Simulation summary

| Crystal | Space group | Case | Functional | Remark | Result |
|---|---|---|---|---|---|
| the gas-phase protolysis BBr2F + HF → BBrF2 + HBr | - | - | transition-state theory with Eckart tunneling on ωB97M-V//ωB97X-D3(BJ) | this method missed its lab check on rates | log10 of the bimolecular rate constant in cm³/(molecule·s) at 100 °C (high-pressure limit) -19.1; log10 of the bimolecular rate constant in cm³/(molecule·s) at 200 °C (high-pressure limit) -17.8; log10 of the bimolecular rate constant in cm³/(molecule·s) at 300 °C (high-pressure limit) -17.0; log10 of the bimolecular rate constant in cm³/(molecule·s) at 400 °C (high-pressure limit) -16.3 |
| cubic BN | - | Mn_B, under the most favourable growth conditions for the dopant, Δμ_Mn = -0.43 eV and Δμ_B = -1.6 eV relative to the elemental phases | r2SCAN with HSE06 band edges | not checked against measurements | energy of formation for net charge +2 with the electron chemical potential at the VBM 2.39 eV; energy of formation for net charge +1 with the electron chemical potential at the VBM 3.27 eV; energy of formation for net charge 0 with the electron chemical potential at the VBM 5.57 eV; energy of formation for net charge -1 with the electron chemical potential at the VBM 8.87 eV; defect formation enthalpy with the Fermi energy at midgap 5.57 eV |
| monoclinic ZrO2 | P21/c | Ge on Zr's site next to Ti on Zr's site, charge -2, atom: Ge with 3 O at 1.92 to 2.02 Å, part of the defect | HSE06 ΔSCF on r2SCAN geometries | such values missed their lab check | Ge 2p binding energy minus that of germanium substituting for zirconium in charge state 0 -2.14 eV |
| Li/Y co-doped rocksalt ZnO with 4.17% Li and 4.17% Y on the cation sites | - | cell and ions relaxed to zero stress, single Zn₄₄Li₂Y₂O₄₈ SQS cell | r2SCAN+rVV10 | this method missed its lab check | ΔE vs. wurtzite (B4) 111.6 meV per formula unit |
| Ta₄N₃ | I4/mmm | Rhᵢ, rock-salt (B1) derivative with ordered vacancies | RPBE on r2SCAN geometries | not checked against measurements | E_sol(Rh) vs. bulk Rh 4.41 eV |
| amorphous Ga-Zn-O with Ga:Zn = 5:1 | - | Ga atom (bonded to 4 O; 3.87 Å from the defect) at an O vacancy with one H 2.1 Å away (charge -1; as H on metal; the missing O was bonded to 3 Ga; the metals nearest to the vacant site are Ga at 1.5 Å, Ga at 1.6 Å, Ga at 2.1 Å, Ga at 3.2 Å and Zn at 3.3 Å) | HSE06 on r2SCAN geometries | such values missed their lab check; a learned potential made the glass; metals trap two of the electrons | ⁷¹Ga quadrupole coupling constant (C_Q) 21.6 MHz |
| Cu(100) (clean surface) | - | O atom (in OH; bonded to H, and to 4 Cu of the surface; one of 2 alike) of reacted H2O2 (split into 2 × OH (on Cu)), at a coverage of 0.99/nm² | RPBE ΔSCF on r2SCAN+rVV10 geometries | not checked against measurements; other products may be lower | O 1s core-level shift relative to O bonded to H and O in gas-phase H₂O₂ (adsorbate-free surface's work function added) -5.09 eV |
| solution-phase equilibrium HO₂⁻ + [Ba(H₂O)₉]²⁺ ⇌ [Ba(HO₂)(H₂O)₈]⁺ + H₂O (solvent: water) | - | ligand, in any protonation state: peroxide | ωB97M-V/C-PCM//B3LYP-D4 with no outer waters | the same calculation in ωB97M-V/SMD missed its lab check | log K for binding at 25 °C 9.7 |
| silicon nitride cluster Si(NH₂)(OH)₂-NHSiH₃, first transition state of aqueous Si-N bond cleavage by OH⁻ with N(CH₃)₄⁺ | - | 3 further explicit waters, etchant at 1 mol/L, its parts already together, associative path; at this point: Si-O forms and H transfer | B3LYP-D4/C-PCM | - | Si–N(leaving group) distance 1.717 Å; abs(ν_imag) 135 cm-1; length of the forming Si–O bond 2.543 Å; angle of the bond being formed to the leaving-group bond 79 degrees |
| O diffusion along the [1-100] symmetric tilt boundary with a (11-24) boundary plane in hcp Ru | - | - | RPBE | the same calculation in r2SCAN missed its lab check | energy difference between substitutional O and the most stable state of O there 0.65 eV; excess energy of O on an interstitial site over the most favorable O configuration there 0.00 eV |
| bixbyite In2O3 | Ia-3 | Ca on In's site, on the In site with 6 O neighbours at a mean 2.18 Å, net spin 1 μB at charge 0 and 0 μB at charge -1 | DD-r2SCAN | the same atoms are lower as another defect; from an extrapolated curve; such values missed their lab check | Franck–Condon shift d_FC in charge state 0, from the geometry of charge state -1 0.97 eV; Huang–Rhys S of the final charge state 0 after a vertical transition at the geometry of charge state -1 33 |
| Hf₀.₅Zr₀.₅O₂:(Al,H) in the polar Pca2₁ phase, 6.25% cation-site Al and 3.12% anion-site H | - | 0 GPa, one Hf₁₅Zr₁₅Al₂O₆₂H₂ quasirandom supercell, spatially uniform +P to −P switching, tetragonal pathway | LDA | not checked against measurements | energy barrier to polarisation reversal, ΔE_b 51.8 meV per formula unit; energy of the polarization-reversed state with respect to the starting state, for a fixed dopant arrangement 33.9 meV per formula unit; ferroelectric polarization P_s along c, half of the total reversal 2P_s 49.6 μC/cm² |
| 3C-SiC | F-43m | F on C's site, net spin 0 μB at charge +3 and 1 μB at charge +2 | HSE06 | - | configuration-coordinate difference ΔQ between the q = +3 and q = +2 equilibrium geometries 0.52 amu^½ Å; peak atomic displacement for the +3/+2 charge-state pair 0.09 Å |
| first transition state in the aqueous oxidation of the Si-C bond of Si(OH)2F-CH2SiH3 (a cluster model of SiC or SiCO) by H2SO5 | - | 3 further explicit waters, etchant at 1 mol/L, its parts already together, multistep oxidation; at this point: Si-O forms and H transfer | ωB97M-V/SMD//B3LYP-D4 | - | Wiberg bond index (WBI) for the Si-C bond to the departing group 0.77; IAO partial charge of the central Si 1.84 e; IAO charge on the leaving C -1.12 e; forming-bond Si–O Wiberg index 0.31 |
| the reaction CH3C(N)NC* → CH2C(N)NC* + H* on Al/Ru-terminated RuAl(110) | - | - | optB88-vdW//rev-vdW-DF2 | the same calculation in rev-vdW-DF2 missed its lab check | transition-state energy relative to the adsorbed reactant 1.06 eV |
| monoclinic HfO₂ | P2₁/c | N_O-Sn_Hf associate, charge 0, spin 1/2, on the O site with 3 Hf at a mean 2.08 Å, about C1 symmetry, nucleus: O with 4 Hf at 2.14 to 2.25 Å, 3.0 Å from the atom with the most spin | DD-PBE0 on HSE06 geometries | this charge is never the stable one | ¹⁷O isotropic hyperfine coupling constant -4.28 MHz; A_dip(¹⁷O) (A∥ = A_iso + 2A_dip) -2.23 MHz; electric quadrupole interaction constant eQV_zz/h of O-17 -0.75 MHz; atomic spin population (Voronoi partitioning) 0.013 electrons |